Simulation summary

Cd-doped GaAlAs2 (P-4m2, 3.12% of Ga sites substituted, 3.4×10²⁰ cm⁻³) (periodically doped ordered alloy, neutral dopants in the -42m-symmetric configuration, cell held at the pristine r2SCAN size and shape) was studied in r2SCAN meta-GGA (remark: not checked against measurements), where its mean nearest-neighbor distance of Cd equals 2.587 Å, its displacement of Cd from the lattice site equals 0.00 Å and its mean nearest-neighbor distance of the replaced atom in the undoped host equals 2.460 Å.